{"formula": "MgTl2SnTe4", "sg": "I-42m", "case": "lead atom occupying a tin lattice site, 1 in 4", "xc": "HSE06", "calculated largest Eg near the Fermi energy [eV]": 0.789, "calculated energy gap between occupied and unoccupied states [eV]": 0.789}
{"formula": "BaOsF6", "sg": "R-3m", "case": "yttrium atom occupying a barium lattice site, 1 in 4", "xc": "r2SCAN", "total spin magnetic moment of the cell [Bohr magnetons]": 7, "max. atomic spin moment ms [Bohr magnetons]": 1.152}
{"formula": "silicon-I", "lab value": "band gap = 1.1 eV (diamond structure, 0 K)", "xc": "DD-r2SCANH", "calculated largest Eg near the Fermi energy [eV]": 1.172, "calculated energy gap between occupied and unoccupied states [eV]": 1.172}
{"formula": "ZrMo2VS8", "sg": "Imm2", "case": "scandium atom occupying a molybdenum lattice site, 1 in 4", "xc": "r2SCAN+D3(BJ)", "lattice constant a [Å]": 3.333, "b-axis length [Å]": 24.02, "c [Å]": 5.788, "average bond length at the dopant site (6 nearest neighbors) [Å]": 2.534, "ΔV_atom/V_atom [%]": 2.934}
{"formula": "La5Sn3O", "sg": "Fmmm", "case": "fluorine atom occupying an oxygen lattice site, 1 in 4", "xc": "SevenNet-l3i5 (machine-learned potential)", "energy of substitution [eV]": 0.5}
{"formula": "NbW2Mo3 (010) surface", "sg": "Cmmm", "case": "9.5 Å film", "xc": "r2SCAN", "surface energy [J/m^2]": 4.2}
{"formula": "KAlS2 (001) surface", "sg": "C2/c", "case": "7.6 Å film", "xc": "MS-PBEl", "ionisation energy [eV]": 5.6}
{"formula": "Cu2Al", "sg": "I41/amd", "case": "(001) surface, 22.2 Å film", "xc": "WC", "remark": "doubtful: it includes the strain energy of another functional's geometry", "surface energy [J/m^2]": 1.6}